DFT results

Task: estimate the PBEsol result for SnGe3 [Pmn21] (remark: doubtful: it includes the strain energy of another functional's geometry).
Answer: E_f 0.1 eV atom⁻¹